[DFT-HSE06] hexagonal boron nitride, pair made of a carbon-for-nitrogen substitution and a hydrogen interstitial, at the measured lattice, charge -1, spin 1/2, about C3v symmetry, nucleus: N with 3 B at 1.44 to 1.45 Å, 5.16 Å from the atom with the most spin, mean of 3 alike (remark: this charge is never the stable one): ¹⁴N Fermi contact hyperfine constant = 1.07 MHz, dipolar hyperfine coupling T of ¹⁴N (A∥ = A_iso + 2T) = 0.13 MHz, quadrupolar coupling constant C_Q for nitrogen-14 = -0.12 MHz, EFG asymmetry parameter η = 0.11, integrated spin magnetization in the atom's Voronoi volume = 0.004 electrons, net p-electron spin within the atom's projector augmented-wave sphere = 0.001 electrons